Compound	Symmetry	System	Functional	Remark	Result
GaN (gallium nitride)	P6$_{3}$mc, hexagonal	substitutional Fe on the Ga site at the (0001) extrinsic stacking fault, charge state 0	DFT-r2SCAN	not checked against measurements	E$_{seg}$ at the site nearest the fault plane, negative for binding -0.003 eV; segregation energy at the lowest-energy site near the fault (negative = bound) -0.007 eV; change in fault energy per 1% of sites, estimated for a dilute random solid solution -0.1 mJ/m²
Al	Fm-3m	Pt on Al's site at the coherent twin boundary on (111)	PBEsol on rescaled r²SCAN geometries (VASP)	not checked against measurements	E$_{seg}$ at the site nearest the fault plane, negative for binding 0.000 eV; segregation energy at the lowest-energy site near the fault (negative = bound) -0.029 eV